## amorphous InGaZnO_x (In/Ga/Zn molar ratio 5/1/6), O atom (bonded to 1 In, 1 Ga and 1 Zn; 3.27 Å from the defect) at an O vacancy holding one H (charge -1; as H on metal; the missing O was bonded to 2 In and 2 Zn; nearest metals Zn at 2.0 Å, Zn at 2.1 Å, In at 2.1 Å, In at 2.3 Å and In at 3.7 Å)
r²SCAN results
remark: such values missed their lab check; a learned potential made the glass; metals trap two of the electrons, and in HSE06 such forms are almost never as stable as charge +1; includes a lasting rearrangement of the glass
C_Q(¹⁷O): 5.27 MHz
electric-field-gradient (EFG) asymmetry η: 0.37

## amorphous InGaZnO4 of low density (4.75 g/cm³), O atom (bonded to 1 In, 1 Ga and 1 Zn at 1.82 to 2.13 Å) (the higher in coupling of 2 such), defect-free, quenched sample 2
LAK on r²SCAN geometries results
remark: such values missed their lab check; a learned potential made the glass
C_Q(¹⁷O): 4.97 MHz

## amorphous InGaZnO_x (In/Ga/Zn molar ratio 3/1/2), O atom (bonded to 2 In and 1 Ga; 3.02 Å from the defect) at an O vacancy holding one H (charge +1; as H on metal; the missing O was bonded to 4 In; nearest metals In at 2.0 Å, In at 2.3 Å, In at 2.4 Å, In at 2.4 Å and In at 3.4 Å)
LAK on r²SCAN geometries results
remark: such values missed their lab check; a learned potential made the glass; the structure isn't a minimum in HSE06; includes a lasting rearrangement of the glass
C_Q(¹⁷O): 4.04 MHz

## amorphous InGaZnO_x (In/Ga/Zn molar ratio 1/2/1), O atom (of a hydroxyl; neighbours Ga at 2.05 Å (which has 4 O), Zn at 2.07 Å (4 O), In at 2.28 Å (5 O); H at 0.970 Å; 0.97 Å from the defect) at interstitial H (charge -1; as a hydroxyl; nearest metals Ga at 2.3 Å, Zn at 2.3 Å, In at 2.6 Å, Ga at 2.8 Å and Ga at 3.0 Å)
HSE06 on r²SCAN geometries results
remark: such values missed their lab check; a learned potential made the glass; it may ionize in a larger cell; metals trap two of the electrons, and in HSE06 such forms are almost never as stable as charge +1
C_Q(¹⁷O): -5.86 MHz
electric-field-gradient (EFG) asymmetry η: 0.26

## amorphous In-Ga-Zn oxide (In:Ga:Zn = 4:1:1), O atom (bonded to 4 In; 2.81 Å from the defect) at interstitial H (charge -1; as a hydroxyl; nearest metals In at 2.4 Å, In at 2.4 Å, In at 2.5 Å, In at 2.9 Å and Ga at 3.0 Å)
HSE06 on r²SCAN geometries results
remark: such values missed their lab check; a learned potential made the glass; metals trap two of the electrons, and in HSE06 such forms are almost never as stable as charge +1; includes a lasting rearrangement of the glass
C_Q(¹⁷O): -2.39 MHz

## amorphous In-Ga-Zn oxide (In:Ga:Zn = 3:1:1), O atom (bonded to 3 In; 3.14 Å from the defect) at interstitial H (charge +1; as a hydroxyl; nearest metals Zn at 2.4 Å, In at 2.6 Å, Ga at 2.7 Å, In at 3.1 Å and In at 3.1 Å)
r²SCAN results
remark: such values missed their lab check; a learned potential made the glass
C_Q(¹⁷O): 3.92 MHz
electric-field-gradient (EFG) asymmetry η: 0.43

## amorphous In-Ga-Zn oxide (In:Ga:Zn = 2:1:1), O atom (bonded to 2 In and 1 Ga; 3.40 Å from the defect) at an O vacancy holding one H (charge +1; as H on metal; the missing O was bonded to 2 In and 1 Ga; nearest metals In at 2.1 Å, In at 2.1 Å, Ga at 2.8 Å, Zn at 3.7 Å and Ga at 3.9 Å)
HSE06 on r²SCAN geometries results
remark: such values missed their lab check; a learned potential made the glass; includes a lasting rearrangement of the glass
C_Q(¹⁷O): 5.10 MHz

## non-crystalline Ga-Zn oxide of metal composition Ga:Zn = 1:2, O atom (bonded to 2 Ga and 1 Zn; 3.63 Å from the defect) at an O vacancy (charge +2; the missing O was bonded to 2 Ga and 2 Zn; nearest metals Ga at 2.1 Å, Zn at 2.4 Å, Zn at 2.8 Å, Ga at 3.0 Å and Zn at 3.4 Å)
HSE06 on r²SCAN geometries results
remark: such values missed their lab check; a learned potential made the glass; includes a lasting rearrangement of the glass
C_Q(¹⁷O): 4.28 MHz

## amorphous InGaZnO_x (In/Ga/Zn molar ratio 2/3/1), O atom (bonded to 1 In, 2 Ga and 1 Zn at 1.85 to 2.30 Å), undefected host, quenched structure no. 2
r²SCAN results
remark: such values missed their lab check; a learned potential made the glass
C_Q(¹⁷O): -2.45 MHz
electric-field-gradient (EFG) asymmetry η: 0.74

## Ga2O3 in the amorphous state, O atom (bonded to 3 Ga; 2.47 Å from the defect) at an O vacancy holding two H (charge 0; as two H on metals; the missing O was bonded to 3 Ga; nearest metals Ga at 1.6 Å, Ga at 1.8 Å, Ga at 2.7 Å, Ga at 2.8 Å and Ga at 3.4 Å)
r²SCAN results
remark: such values missed their lab check; a learned potential made the glass
C_Q(¹⁷O): 5.68 MHz
electric-field-gradient (EFG) asymmetry η: 0.39

## amorphous InGaZnO_x (In/Ga/Zn molar ratio 1/3/2), O atom (bonded to 2 Ga and 1 Zn at 1.82 to 2.00 Å) (the lower in coupling of 2 such), undefected host, quenched structure no. 1
HSE06 on r²SCAN geometries results
remark: such values missed their lab check; a learned potential made the glass
C_Q(¹⁷O): 4.54 MHz

## amorphous InGaZnO_x (In/Ga/Zn molar ratio 10/1/1), O atom (bonded to 3 In and 1 Zn at 1.92 to 2.19 Å), undefected host, quenched structure no. 4
HSE06 on r²SCAN geometries results
remark: such values missed their lab check; a learned potential made the glass; the sign means little, as η is near 1
C_Q(¹⁷O): 2.63 MHz

## amorphous In-Ga-Zn oxide (In:Ga:Zn = 1:1:2), O atom (bonded to 1 In and 3 Zn; 3.20 Å from the defect) at interstitial H (charge -1; as a hydroxyl; nearest metals Zn at 2.5 Å, Zn at 2.6 Å, Ga at 2.9 Å, In at 3.4 Å and Ga at 3.5 Å)
r²SCAN results
remark: such values missed their lab check; a learned potential made the glass; metals trap two of the electrons, and in HSE06 such forms are almost never as stable as charge +1
C_Q(¹⁷O): -2.74 MHz
electric-field-gradient (EFG) asymmetry η: 0.72

## In2O3 in the amorphous state, O atom (neighbours In at 2.07 Å (which has 4 O), In at 2.13 Å (5 O), In at 2.16 Å (5 O); 2.73 Å from the defect) at an O vacancy holding two H (charge 0; as two H on metals; the missing O was bonded to 4 In; nearest metals In at 2.0 Å, In at 2.1 Å, In at 2.9 Å, In at 3.2 Å and In at 3.6 Å)
LAK on r²SCAN geometries results
remark: such values missed their lab check; a learned potential made the glass; the structure isn't a minimum in HSE06
C_Q(¹⁷O): 5.12 MHz
electric-field-gradient (EFG) asymmetry η: 0.40

## non-crystalline Ga-Zn oxide of metal composition Ga:Zn = 1:1, O atom (bonded to 2 Ga and 1 Zn; 2.74 Å from the defect) at an O vacancy holding two H (charge +2; as one H on metal and a hydroxyl; the missing O was bonded to 2 Ga and 2 Zn; nearest metals Ga at 1.8 Å, Zn at 2.6 Å, Zn at 2.9 Å, Ga at 3.0 Å and Zn at 3.1 Å)
HSE06 on r²SCAN geometries results
remark: such values missed their lab check; a learned potential made the glass
C_Q(¹⁷O): 6.02 MHz

## amorphous In-Ga-Zn oxide (In:Ga:Zn = 1:1:4), O atom (bonded to 1 In and 3 Zn at 1.95 to 2.27 Å), defect-free, quenched sample 1
r²SCAN with semicore states results
remark: such values missed their lab check; a learned potential made the glass
C_Q(¹⁷O): -1.94 MHz

## amorphous InGaZnO_x (In/Ga/Zn molar ratio 2/2/1), O atom (bonded to 1 In, 1 Ga and 1 Zn; 2.88 Å from the defect) at interstitial H (charge -1; as a hydroxyl; nearest metals Zn at 2.4 Å, Zn at 2.5 Å, In at 2.8 Å, In at 2.9 Å and In at 2.9 Å)
LAK on r²SCAN geometries results
remark: such values missed their lab check; a learned potential made the glass; metals trap two of the electrons, and in HSE06 such forms are almost never as stable as charge +1; includes a lasting rearrangement of the glass
C_Q(¹⁷O): 5.19 MHz

## non-crystalline In-Zn oxide of metal composition In:Zn = 1:2, O atom (bonded to 2 In and 2 Zn; 2.95 Å from the defect) at interstitial H (charge -1; as a hydroxyl; nearest metals Zn at 2.4 Å, In at 2.4 Å, In at 2.8 Å, Zn at 3.0 Å and In at 3.0 Å)
HSE06 on r²SCAN geometries results
remark: such values missed their lab check; a learned potential made the glass; it may ionize in a larger cell; metals trap two of the electrons, and in HSE06 such forms are almost never as stable as charge +1; the sign means little, as η is near 1
C_Q(¹⁷O): -1.28 MHz

## amorphous In-Ga-Zn oxide (In:Ga:Zn = 2:1:2), O atom (bonded to 3 In and 1 Ga; 3.79 Å from the defect) at interstitial H (charge -1; as a hydroxyl; nearest metals Ga at 2.3 Å, In at 2.4 Å, Zn at 2.7 Å, In at 2.7 Å and Zn at 2.8 Å)
r²SCAN results
remark: such values missed their lab check; a learned potential made the glass; it may ionize in a larger cell; metals trap two of the electrons, and in HSE06 such forms are almost never as stable as charge +1
C_Q(¹⁷O): 2.27 MHz
electric-field-gradient (EFG) asymmetry η: 0.89

## non-crystalline In-Zn oxide of metal composition In:Zn = 1:1, O atom (bonded to 3 In and 1 Zn; 2.51 Å from the defect) at interstitial H (charge -1; as H on metal; nearest metals Zn at 1.7 Å, In at 1.8 Å, Zn at 2.7 Å, Zn at 2.8 Å and Zn at 2.8 Å)
LAK on r²SCAN geometries results
remark: such values missed their lab check; a learned potential made the glass; usually not the lowest form at this charge
C_Q(¹⁷O): -1.48 MHz

## non-crystalline In-Zn oxide of metal composition In:Zn = 1:3, O atom (bonded to 1 In and 3 Zn at 1.95 to 2.28 Å), undefected host, quenched structure no. 4
r²SCAN with semicore states results
remark: such values missed their lab check; a learned potential made the glass
C_Q(¹⁷O): 3.25 MHz